At the DFT-r2SCAN level, TaSiC2 in R3m, no. 160 shows a V/N of 12.3 Å³/atom.